{"compound": "Cd4HgSTe4", "space_group": "R3m", "method": "Stillinger-Weber (force field)", "elastic stiffness constant C44 [GPa]": 19.04, "Poisson's ratio (Hill)": 0.301, "aggregate compressional wave velocity VP [km/s]": 3.452, "transverse sound velocity vt of the polycrystalline aggregate [km/s]": 1.842, "Debye temperature from elastic constants [K]": 193.1}
{"compound": "TaNb2Pt3", "space_group": "P4/mmm", "method": "MACE-MPA-0 (machine-learned potential)", "elastic stiffness constant C44 [GPa]": 129.4, "Poisson's ratio (Hill)": 0.307, "aggregate compressional wave velocity VP [km/s]": 4.967, "transverse sound velocity vt of the polycrystalline aggregate [km/s]": 2.622, "Debye temperature from elastic constants [K]": 343.2}
{"compound": "NaSnP", "space_group": "R3m", "method": "MACE-MPA-0 (machine-learned potential)", "elastic stiffness constant C44 [GPa]": 7.24, "Poisson's ratio (Hill)": 0.298}
{"compound": "Fe2CuAl3", "space_group": "P4/mmm", "method": "PET-OMat-S (machine-learned potential)", "elastic stiffness constant C44 [GPa]": 113.6, "Poisson's ratio (Hill)": 0.262, "aggregate compressional wave velocity VP [km/s]": 6.682, "transverse sound velocity vt of the polycrystalline aggregate [km/s]": 3.795, "Debye temperature from elastic constants [K]": 545.1}